* Ni2Cu3Ag3Al2 (space group Pm): MS-B86bl (remark: doubtful: it includes the strain energy of another functional's geometry) formation energy per atom 0.08 eV/atom
* CdAl4Sb4S (space group R3m): SevenNet-0 (machine-learned potential) formation energy per atom -0.30 eV/atom
* Mg2PdAu6 (space group C2/m): vdW-DF3-opt1 (remark: doubtful: it includes the strain energy of another functional's geometry) formation energy per atom -0.40 eV/atom
* Hf3NbRh12 (space group Im-3m): r2SCAN meta-GGA formation energy per atom -0.76 eV/atom
* Co4Ni3Cu3 (space group P3m1): HSE06 hybrid DFT (remark: doubtful: it includes the strain energy of another functional's geometry) formation energy per atom 0.04 eV/atom
* HfTa2SiGe (space group Pmc21): MS2 (remark: doubtful: it includes the strain energy of another functional's geometry) formation energy per atom -0.53 eV/atom
* Y3Ru2Zn (space group P4/mmm): r2SCAN meta-GGA formation energy per atom -0.39 eV/atom
* TiCu9 (space group C2/m): GGA-PBEsol formation energy per atom -0.03 eV/atom